Simulation summary

Hf-Au compound HfAu3 [Pmmn], a < b setting by r²SCAN (remark: not checked against measurements) → ballistic conductance per area (across the (111) plane) 0.514 ×10¹⁵ S/m², ballistic conductance per area (mean over all planes) 0.532 ×10¹⁵ S/m²
tantalum boride Ta3B4 [Immm] by GGA-PBEsol (remark: not checked against measurements) → ballistic conductance per area (across the (001) plane) 0.628 ×10¹⁵ S/m², ballistic conductance per area (across the (100) plane) 0.820 ×10¹⁵ S/m², ballistic conductance per area (across the (010) plane) 0.734 ×10¹⁵ S/m², ballistic conductance per area (across the (110) plane) 0.736 ×10¹⁵ S/m², ballistic conductance per area (across the (101) plane) 0.813 ×10¹⁵ S/m², ballistic conductance per area (across the (011) plane) 0.730 ×10¹⁵ S/m²
D1a Ni4W by TASK (remark: not checked against measurements) → ballistic conductance per area (across the (001) plane) 0.761 ×10¹⁵ S/m², ballistic conductance per area (across the (100) plane) 0.531 ×10¹⁵ S/m², ballistic conductance per area (across the (110) plane) 0.533 ×10¹⁵ S/m², ballistic conductance per area (across the (101) plane) 0.704 ×10¹⁵ S/m², ballistic conductance per area (across the (111) plane) 0.677 ×10¹⁵ S/m², ballistic conductance per area (mean over all planes) 0.614 ×10¹⁵ S/m²